First-principles data

Within HSE06, interstitial fluorine next to a niobium dopant on a hafnium site (Fᵢ–Nb_Hf) in monoclinic hafnium dioxide (charge -2, spin 1, about C1 symmetry, nucleus: Nb with 7 O at 2.07 to 2.33 Å, part of the defect and with the most spin) (remark: transition-metal guests' couplings missed their lab check; much of the isotropic part may be the PAW potential's error; the PAW potential put a test molecule's isotropic part far off; the orbital term is left out, and may be large) is found to have a ⁹³Nb principal hyperfine coupling constant of smallest magnitude of -198 MHz, an intermediate-magnitude principal value of the ⁹³Nb hyperfine tensor of -249 MHz, a largest-magnitude ⁹³Nb A-tensor eigenvalue of -260 MHz and a core spin-polarization correction to the Fermi-contact hyperfine parameter a_iso of ⁹³Nb of -43.2 MHz.